| Crystal | Space group | Theory | Result | observed |
|---|---|---|---|---|
| RbAgO2 | Cmcm | r²SCAN | density 4.41 g/cm3; energy relative to the most stable decomposition products -41 meV/atom; cohesive energy per atom 3.07 eV/atom | - |
| Mo3B | Cmcm | r²SCAN | density 9.43 g/cm3; energy relative to the most stable decomposition products 75 meV/atom; cohesive energy per atom 5.94 eV/atom; N(EF) 0.62 per eV per atom | - |
| Sr3CdO4 | Pm-3m | r²SCAN | density 5.66 g/cm3; energy relative to the most stable decomposition products 38 meV/atom | - |
| La2ZrO5 | Pnma | r²SCAN | density 6.93 g/cm3; energy relative to the most stable decomposition products 57 meV/atom; cohesive energy per atom 7.18 eV/atom | - |
| In1 O9 P3 | Cc, #9 | r²SCAN | density 3.37 g/cm3; energy relative to the most stable decomposition products -69 meV/atom; cohesive energy per atom 5.20 eV/atom | density 3.44 g/cm³ (monoclinic, calculated from lattice parameters) |
| Ni2Ga | P63/mmc | r²SCAN | density 9.05 g/cm3; energy relative to the most stable decomposition products 32 meV/atom; cohesive energy per atom 4.35 eV/atom; N(EF) 0.39 per eV per atom | - |
| MoBe | Cmcm | r²SCAN | density 7.54 g/cm3; energy relative to the most stable decomposition products 25 meV/atom; cohesive energy per atom 4.94 eV/atom; N(EF) 0.17 per eV per atom | - |
| Fe5GaAl4 | P4/mmm | r²SCAN | density 5.93 g/cm3; energy relative to the most stable decomposition products 2 meV/atom; cohesive energy per atom 4.28 eV/atom; N(EF) 0.21 per eV per atom | - |
| Ni3 Y2 | Cmce, #64 | r²SCAN | density 6.79 g/cm3; energy relative to the most stable decomposition products 13 meV/atom; cohesive energy per atom 4.80 eV/atom; N(EF) 0.64 per eV per atom | - |
| Al1 In1 Te3 | Cc, #9 | r2SCAN+rVV10 | density 5.13 g/cm3; energy relative to the most stable decomposition products -1 meV/atom; cohesive energy per atom 3.25 eV/atom | - |
| Ga1 Mn1 Zn1 | P6_3/mmc, #194 | r2SCAN+rVV10 | density 7.35 g/cm3; energy relative to the most stable decomposition products 56 meV/atom; cohesive energy per atom 2.85 eV/atom; N(EF) 0.38 per eV per atom | - |
| La2Pt8As | Amm2 | r²SCAN | density 15.17 g/cm3; energy relative to the most stable decomposition products -31 meV/atom; cohesive energy per atom 6.05 eV/atom; N(EF) 0.41 per eV per atom | - |
| Ni1 Te2 V1 | Pmna, #53 | r2SCAN+rVV10 | density 6.92 g/cm3; energy relative to the most stable decomposition products 13 meV/atom; cohesive energy per atom 4.12 eV/atom; N(EF) 0.20 per eV per atom | - |
| In1 Se4 Zn2 | I-4, #82 | r2SCAN+rVV10 | density 5.38 g/cm3; energy relative to the most stable decomposition products 138 meV/atom; cohesive energy per atom 2.99 eV/atom; N(EF) 0.60 per eV per atom | - |
| Nb3Cu2 | I4/mmm | r2SCAN+rVV10 | density 8.70 g/cm3; energy relative to the most stable decomposition products 53 meV/atom; cohesive energy per atom 5.68 eV/atom; N(EF) 0.60 per eV per atom | - |
| cubic perovskite PbHfO3 | - | r²SCAN | density 10.21 g/cm3; energy relative to the most stable decomposition products 61 meV/atom; cohesive energy per atom 6.26 eV/atom | - |
| rhombohedral LaAlO3 | R-3c | r²SCAN | density 6.51 g/cm3; energy relative to the most stable decomposition products -69 meV/atom; cohesive energy per atom 6.83 eV/atom | density 6.51 g/cm³ (rhombohedral perovskite) |
| Pt3Au2 | R-3m | r²SCAN | density 20.15 g/cm3; energy relative to the most stable decomposition products 28 meV/atom; cohesive energy per atom 4.72 eV/atom; N(EF) 0.88 per eV per atom | - |
| Mg2 N2 Sr1 | P-3m1, #164 | optB86b-vdW | density 3.79 g/cm3; energy relative to the most stable decomposition products -44 meV/atom | - |
| Cd2ZnSe3 | Cc | r2SCAN+rVV10 | density 5.56 g/cm3; energy relative to the most stable decomposition products 5 meV/atom; cohesive energy per atom 2.83 eV/atom | - |
| chalcopyrite ZnGeAs2 | I-42d | r2SCAN+rVV10 | density 5.37 g/cm3; energy relative to the most stable decomposition products -65 meV/atom; cohesive energy per atom 3.18 eV/atom | density 5.32 g/cm³ (chalcopyrite) |
| Hf3 N4 Zr1 | P6_3/mmc, #194 | r²SCAN | density 12.08 g/cm3; energy relative to the most stable decomposition products 30 meV/atom; cohesive energy per atom 7.41 eV/atom; N(EF) 0.21 per eV per atom | - |
| Hf5 Sn3 | P6_3/mcm, #193 | r²SCAN | density 11.91 g/cm3; energy relative to the most stable decomposition products -25 meV/atom; cohesive energy per atom 5.66 eV/atom; N(EF) 0.45 per eV per atom | - |
| Al1 Ge3 Ni2 | P-4m2, #115 | r²SCAN | density 6.75 g/cm3; energy relative to the most stable decomposition products 36 meV/atom; cohesive energy per atom 4.37 eV/atom; N(EF) 0.29 per eV per atom | - |
| BeGeSbP | Cc | r²SCAN | density 4.62 g/cm3; energy relative to the most stable decomposition products 57 meV/atom; cohesive energy per atom 3.53 eV/atom | - |
| C3 Cr2 Nb2 | R-3m, #166 | r²SCAN | density 6.86 g/cm3; energy relative to the most stable decomposition products 41 meV/atom; cohesive energy per atom 6.43 eV/atom; N(EF) 0.27 per eV per atom | - |
| GeSb3Te6 | P21/m | r2SCAN+rVV10 | density 6.07 g/cm3; energy relative to the most stable decomposition products 67 meV/atom; cohesive energy per atom 2.78 eV/atom; N(EF) 0.35 per eV per atom | - |
| Sm2SiO4Se | Pbcm | r²SCAN | density 6.60 g/cm3; energy relative to the most stable decomposition products -30 meV/atom | density 6.595 g/cm³ (orthorhombic, calculated from X-ray cell) |
| Cu1 Ru1 Y1 | Imma, #74 | r²SCAN | density 8.27 g/cm3; energy relative to the most stable decomposition products -5 meV/atom; cohesive energy per atom 5.05 eV/atom; N(EF) 0.56 per eV per atom | - |
| P1 Pb1 S4 Tl1 | Pnma, #62 | r2SCAN+rVV10 | density 5.42 g/cm3; energy relative to the most stable decomposition products -24 meV/atom; cohesive energy per atom 3.60 eV/atom | density 5.405 g/cm³ (orthorhombic, X-ray density) |
| As1 Ga1 Ge2 | I-42d, #122 | r2SCAN+rVV10 | density 5.25 g/cm3; energy relative to the most stable decomposition products 174 meV/atom; cohesive energy per atom 3.60 eV/atom | - |
| As1 Ca1 | P-62m, #189 | r2SCAN+rVV10 | density 3.68 g/cm3; energy relative to the most stable decomposition products -35 meV/atom; cohesive energy per atom 3.94 eV/atom | - |